DFT results

PBEsol on HSE06 geometries run on monoclinic ZrO2, H at an interstitial site next to H at an interstitial site, charge -1, spin 1/2, about C1 symmetry, nucleus: Zr with 7 O at 2.11 to 2.29 Å and 1 H at 2.40 Å, with the most spin (remark: hardly checked against measurements for such a metal; this charge is never the stable one; the orbital term is left out, and may be large; the isotropic part lacks core polarization) finished: ⁹¹Zr dipolar hyperfine term T (A∥ = a_iso + 2T) = -8.60 MHz